First-principles data

Te-I
functional: r²SCAN+rVV10
binding energy of chains: 174 meV/Å

demicheleite-(Cl) (BiSCl)
functional: r²SCAN+rVV10
binding energy of chains: 330 meV/Å
binding energy of chains without the dispersion term: 182 meV/Å